| Crystal | Space group | Case | Method | Remark | Minimum optical phonon frequency ω_min at the Γ point (imaginary modes negative) [1/cm] |
|---|---|---|---|---|---|
| Mg2AsI | R3m | +3% uniaxial strain along [11-20], other dimensions held | MACE-MPA-0 (machine-learned potential) | - | 47.15 |
| MoSe2 | - | 2D slab | DFT (PBE) | - | 162.1 |
| Al2SeS | - | 2D slab | DFT (PBE) | - | 36.60 |
| InGa3Se2S2 | P3m1 | - | MACE-MPA-0+D3(BJ) (machine-learned potential) | - | 26.33 |
| CoZn5O6 | Cm | - | MACE-MPA-0 (machine-learned potential) | not the ground state | 89.76 |
| Zn2SeTe | P3m1 | +2% biaxial strain in the (0001) plane | Stillinger-Weber (force field) | - | 75.84 |
| InGaSb2 | P3m1 | +2% uniaxial strain along [11-20] | PET-OMat-S (machine-learned potential) | - | 32.58 |
| Fe2CoPt3Ni2 | Pmmm | - | MACE-MPA-0 (machine-learned potential) | - | 88.05 |